Computed values

| formula | space group | case | functional | remark | result |
|---|---|---|---|---|---|
| Ag$_{3}$Sb | #59 | +2.25% equibiaxial strain in (010) | DFT-r2SCAN | - | d$_{max}$ from Ag to its first coordination shell 3.194 Å; ε$_{zz}$ (z normal to the (010) plane) -2.223 % |
| In$_{2}$Sc$_{2}$Zr | #139 | - | WC | - | DOS near E$_{F}$ (about ±0.2 eV) 1.104 states/eV per atom |
| Nb2S | P4/nmm | +3% uniaxial strain along [110], other dimensions held | SCAN+rVV10 | - | DOS near E$_{F}$ (about ±0.2 eV) 0.623 states/eV per atom; E$_{strain}$ 13.73 meV per atom; σ (uniaxial, tension positive) 8.700 GPa |
| LaNiPtGa | #160 | - | DFT-HSE06 | - | minimum optical phonon frequency ω$_{min}$ at the Γ point (imaginary modes negative) 82.87 cm^-1 |
| In$_{2}$GaAs$_{3}$ | #36 | - | DFT-PBEsol | - | minimum optical phonon frequency ω$_{min}$ at the Γ point (imaginary modes negative) 37.95 cm^-1; average lattice thermal conductivity at 300 K 11.47 W/m-K; average lattice thermal conductivity of the isotopically pure crystal at 300 K 11.50 W/m-K |
| Pt$_{2}$Cd | #164 | - | WC | - | DOS near E$_{F}$ (about ±0.2 eV) 0.547 states/eV per atom; average v$_{F}$ 6.060 10⁵ m/s |
| BaCaMg | I4mm | - | WC | doubtful: it relaxed to a cell whose proportions differ from the given one's by over 8% | ΔE$_{f}$ -0.1 eV/atom |
| TeAsI | #156 | - | LDA (VWN) | - | theoretical lowest direct bandgap 1.111 eV |